DFT results

Formula & Symmetry & System & Method & Remark & log₁₀ c_v for 50% Br trapping at 100 °C (c_v in vacancies per host atom) & log₁₀ c_v for 50% Br trapping at 400 °C (c_v in vacancies per host atom) & log₁₀ c_v for 50% Br trapping at 800 °C (c_v in vacancies per host atom) \\
\hline
Ni₂Si (dinickel silicide) & Pnma, orthorhombic & V_Ni–Br complex, most stable of the nonequivalent Ni vacancy sites & DFT-r2SCAN & not checked against measurements; the whole cell distorts with the interstitial, so it may depend much on the cell's size; the small cell strains the interstitial, raising its energy; includes the vacancy's move to another kind of site & -40.3 & -22.3 & -13.9 \\
PtAl2 & Fm-3m & Br trapped at a vacancy of Al & PBEsol on rescaled r2SCAN geometries & not checked against measurements; the lowest interstitial has a host atom off its site, which may take a high barrier to reach; in the undisturbed crystal it would dissolve less, bind to vacancies much more strongly and perhaps move faster & -14.5 & -7.8 & -4.7 \\
Ta₂N (ditantalum nitride) & P-31m, trigonal & V_N–Br complex, most stable of the nonequivalent N vacancy sites & r2SCAN+rVV10 on rescaled r2SCAN geometries & not checked against measurements; the lowest interstitial has a host atom off its site, which may take a high barrier to reach; in the undisturbed crystal it would dissolve less, bind to vacancies more strongly and perhaps move faster; the small cell strains the interstitial, raising its energy & -31.0 & -17.1 & -10.6 \\
RuAl (ruthenium aluminide) & Pm-3m, cubic & V_Al–Br complex & PBEsol on rescaled r2SCAN geometries & not checked against measurements; the small cell strains the interstitial, raising its energy; the lone vacancy reconstructs, with one Ru atom moved from its own site to a site of Al & -90.5 & -50.0 & -31.2 \\
NiSi & Pnma & Br trapped at a vacancy of Ni & DFT-r2SCAN & not checked against measurements; the small cell strains the interstitial, raising its energy & -27.8 & -15.6 & -10.0 \\